Computed values

DFT-HSE06 predicts that H interstitial close to the Ge(111)/GeO2 interface (2.9 Å into the Ge from interface 1, bonded to 1 Ge at charge +1, bonded to 1 Ge at charge -1) (remark: one site in one model; its depth differs with its charge; this method missed its lab check) has a transition level above valence band of Ge (+1/0) of 0.33 eV, a transition level below conduction band of Ge (+1/0) of 0.34 eV, a transition level above valence band of amorphous GeO2 (+1/0) of 3.60 eV and a transition level below conduction band of amorphous GeO2 (+1/0) of 1.58 eV. DFT-HSE06 gives interstitial H near the interface of pseudomorphic Ge on Si(001) (7.3 Å into the Ge from interface 1, bonded to 2 Ge at charge +1, bonded to 1 Ge at charge -1) (remark: one site in one model; this method missed its lab check) a transition level above valence band of Ge (+1/-1) of 0.00 eV, a transition level below conduction band of Ge (+1/-1) of 0.45 eV, a transition level above valence band of Si (+1/-1) of 0.96 eV and a transition level below conduction band of Si (+1/-1) of 0.16 eV. HISS predicts that oxygen vacancy (V_O) in the vicinity of the SiO2/Ge(001) interface (0.4 Å into the Ge from interface 2, at a site bonded to 2 Ge) (remark: one site in one model; a metastable level in HSE06; the same calculation in HSE06 missed its lab check) has a transition level above valence band of Ge (-1/-2) of 0.76 eV. TASK predicts that H interstitial close to the Ge(001)/HfO2 interface (0.2 Å into the Ge from interface 1, the upper (001) face of Ge against HfO2, bonded to 1 O at charge +1, bonded to 1 O at charge -1) (remark: one site in one model; one charge is only metastable; its rebonding leaves an atom further out short of a bond; the H stays a proton, with its electrons on the stack's own atoms; the same calculation in HSE06 missed its lab check) has a transition level above valence band of Ge (0/-1) of -0.53 eV.